## orthorhombic ZnMn2S3 (space group Immm), under uniaxial strain of +4.5% in the [001] direction, other dimensions fixed
LDA results
remark: not the ground state
density of states within about 0.2 eV of the Fermi level: 0.565 states/eV per atom
spin polarisation near the Fermi level: -19.40 %
largest spin moment on one atom: 3.960 μB

## rhombohedral Sb (space group R-3m), +1.2% biaxial strain in the (0001) plane
PBE results
remark: doubtful
density of states within about 0.2 eV of the Fermi level: 0.059 states/eV per atom

## cubic AlScLa2O6 (space group Fm-3m)
LAK results
remark: doubtful
hole mass (harmonic mean over directions): 1.045 m_e

## ScAl3O6 (space group P-3m1), at 4 GPa
PBE results
remark: without LO-TO splitting
highest zone-center phonon: 756 cm⁻¹

## cubic Hg2Pt2O7 (space group Fd-3m), [001] axis strained uniaxially by -1%
PBE results
remark: doubtful
density of states within about 0.4 eV of the Fermi level: 0.499 states/eV per atom

## monoclinic TaInCl8 (space group P2)
PET-OMat-S+D3(BJ) (machine-learned potential) results
shear modulus (Hill average): 5.56 GPa
Young's modulus (Hill average): 13.99 GPa
Poisson's ratio (Hill average): 0.258

## monoclinic Nb3Ti2HfN6 (space group C2/m)
PBE results
density of states within about 0.4 eV of the Fermi level: 0.417 states/eV per atom

## SrRuO3 (space group I4/mcm)
PBE results
lattice constant a: 5.560 Å
lattice constant c: 8.045 Å
density: 6.322 g/cm³
mean distance to the nearest neighbour: 2.116 Å
lab value: SrRuO3 (orthorhombic, Pnma): density = 6.484 g/cm³

## tetragonal Mn2B (space group I4/mcm)
PBEsol results
density of states within about 0.2 eV of the Fermi level: 0.809 states/eV per atom

## tetragonal Cu2CaO4 (space group I4_1/a), biaxial ε∥ = -1.5%, (001) plane
MACE-MPA-0 (machine-learned potential) results
volume: 11.2 Å³ per atom

## rhombohedral AlScGa2O6 (space group R-3)
MACE-MPA-0 (machine-learned potential) results
formation energy: -2.63 eV per atom

## tetragonal TaTe4 (space group P4/mcc), biaxial ε∥ = -1.2%, (001) plane
PBEsol results
energy relative to the unstrained cell: 3.275 meV/atom
mean in-plane stress, positive in tension: -1.181 GPa